First-principles data

InGaSeTe, Ge_Ga defect in a sheet, 1 in 9 / GGA-PBEsol (remark: doubtful: the moment doesn't fit the electron count, so bands are partly filled on this k-mesh) / calculated occupied-unoccupied gap: 0.000 eV
Hf₃ZrS₅Se₃ (Pm), neutral V_S defect (site 2 of 5), 24-atom cell / PBE+D3(BJ) (remark: doubtful: the moment doesn't fit the electron count, so bands are partly filled on this k-mesh) / calculated occupied-unoccupied gap: 0.000 eV